- SnAu2Ba2 in Immm, -1.5% equibiaxial strain in (100): DFT (PBEsol) (remark: without LO-TO splitting) highest optical phonon frequency at Γ 113 cm⁻¹
- Sc2Se2Te in Immm, keeping the Y2Se2Te lattice: DFT-LDA calculated electronic band gap 1.06 eV
- LaSe2 in C2/m: DFT-LDA lowest zone-center optical phonon frequency (negative if imaginary) 54.74 cm⁻¹
- BaNiO3 in P63mc, +2.4% uniaxial strain along [1-100]: hybrid DFT (HSE06) calculated Eg^dir 3.184 eV
- SnCd4Se2Te3 in R3m, keeping the Pb4SnSe2Te3 lattice: HISS calculated Eg^dir 0.789 eV
- Hf3TiN4 in I4/mmm: HSE12s density of electronic states g(E) within roughly 0.2 eV on either side of the Fermi level 0.289 states/eV per atom
- ZnNi2FeN in P4/mmm: PBEsol+SOC density of electronic states g(E) within roughly 0.2 eV on either side of the Fermi level 0.929 states/eV per atom, maximum spin magnetic moment on a single atom 1.878 μB, largest single-atom μ_orb (magnitude) 0.090 μB
- W3Ge5As in C2: PET-MAD-S 1.6 (machine-learned potential) Hill shear modulus 102.1 GPa, polycrystalline Young's modulus (Hill) 257.3 GPa, Poisson's ratio (Hill) 0.259, longitudinal sound velocity vl (polycrystalline) 5.077 km s⁻¹, aggregate shear-wave velocity VS 2.894 km s⁻¹, ΘD (elastic) 388.5 K
- SnRhCa in P4/nmm: DFT (PBEsol) lowest zone-center optical phonon frequency (negative if imaginary) 92.23 cm⁻¹
- ZnCs2Cl3F2 in Amm2: SevenNet-l3i5 (machine-learned potential) Hill shear modulus 5.90 GPa, polycrystalline Young's modulus (Hill) 15.05 GPa, Γ-point frequency of the computational cell's topmost phonon branch 332.7 cm⁻¹, Poisson's ratio (Hill) 0.275, longitudinal sound velocity vl (polycrystalline) 2.379 km s⁻¹, aggregate shear-wave velocity VS 1.325 km s⁻¹
- VZr2Se2S4 in C2/m: DFT-LDA density of electronic states g(E) within roughly 0.4 eV on either side of the Fermi level 0.492 states/eV per atom, spin polarisation near the Fermi level 64.75 %, maximum spin magnetic moment on a single atom 0.986 μB
- MgGeAs2 in I-42d, at 4.5 GPa: hybrid DFT (HSE06) cell length a 5.863 Å, cell length c 10.77 Å, crystallographic density Dx 4.426 g/cm3, mean nearest-neighbour distance 2.433 Å, minimum first-shell coordination distance d_min of Mg 2.557 Å, longest Mg bond length in the first coordination shell 2.557 Å
- Al2GeSe in I-42d: hybrid DFT (HSE06) calculated electronic band gap 1.85 eV
- Mg3PBr3 in Pm: SCAN average electron effective mass 0.29 m0
- Sc6As2PSb3 in C2/m: MACE-MPA-0 (machine-learned potential) E_form -1.16 eV per atom
- BeZnGe2Bi4 in I-4: DFT-LDA density of electronic states g(E) within roughly 0.2 eV on either side of the Fermi level 0.114 states/eV per atom